Simulation summary

1. AsNaSr in F-43m: DFT (PBEsol) Poisson's ratio (Voigt–Reuss–Hill average) 0.266, polycrystalline longitudinal elastic wave velocity vl 4.032 km s⁻¹, vt (polycrystal) 2.277 km s⁻¹, elastic-constant Debye temperature TD 241.6 K
2. AsLaORh in P4/nmm: DFT (LDA) electronic DOS in a window of about ±0.2 eV centered on the Fermi energy 0.497 states/eV per atom
3. MgZn2Be3As3H3 in R3: DFT (r2SCAN) electronic DOS in a window of about ±0.4 eV centered on the Fermi energy 0.097 states/eV per atom, highest phonon frequency at q = 0 for the cell used in the calculation 1531 cm⁻¹
4. Mo3Ti in P4/nmm: DFT (r2SCAN) phonon-limited basal-plane resistivity at 300 K 7.112 μΩ·cm, phonon resistivity ρph parallel to c at T = 300 K 17.17 μΩ·cm, electron-phonon coupling parameter 0.293, electron mean free path (EMFP) at 300 K 10.73 nm
5. TlHSiF6 in P1: hybrid DFT (HSE06) theoretical Eg^dir 7.127 eV
6. L12 Rh3V, uniaxial [001] strain of +2.4%, laterally clamped: hybrid DFT (HSE06) electronic DOS in a window of about ±0.2 eV centered on the Fermi energy 0.394 states/eV per atom, mean magnitude of the group velocity on the Fermi surface 6.385 10⁵ m/s, energy relative to the unstrained structure 10.50 meV per atom, uniaxial stress (+ tensile, − compressive) 10.45 GPa
7. AsAu2O8PSr2 in Amm2: WC electron effective mass 0.42 m0
8. RbRhO2 in R-3m: DFT (PBEsol) G_VRH 73.08 GPa, E_Hill 184.3 GPa, elastic stiffness constant C11 276.4 GPa, elastic stiffness constant C12 77.27 GPa, elastic stiffness constant C13 69.93 GPa